Calculated properties

Compound & Space group & Case & Theory & Remark & Result \\
\hline
3R-MoS2 & R3m & sheet, 4 layers & PBE+D3(BJ) & - & energy of cleavage 0.55 J/m^2 \\
(100) tetragonal BaSrSi4 surface & #119 & 4.5 Å film & PET-OMat-S (machine-learned potential) & - & surface energy γ 0.66 J/m^2 \\
hexagonal Nb3C2N & #182 & - & DFT (PBE) & - & heat of formation -0.73 eV/atom \\
Ga2Al2GeO8 & C2/m & (001) surface, 15.2 Å film & DFT-LDA & doubtful: it includes the strain energy of another functional's geometry & surface energy γ 2.01 J/m^2 \\
(10-10) wurtzite boron nitride surface & - & 11.0 Å film & non-SCC DFTB+LJ (tight binding) & - & surface energy γ 1.16 J/m^2 \\
(110) tetragonal silver indium diselenide surface & - & 6.4 Å film & DFT-LDA & - & CBM depth below vacuum 4.57 eV \\
trigonal W3MoSe6Te2 & #156 & - & DFT (PBE) & - & calculated max. energy gap near E_F 0.394 eV; calculated energy separation between the highest filled and lowest empty states 0.394 eV \\
tetragonal ThRu2Ge2 & #139 & point defect As_Ge, 1 in 10 & r2SCAN+rVV10 & doubtful: it includes the strain energy of another functional's geometry & energy of substitution -0.33 eV \\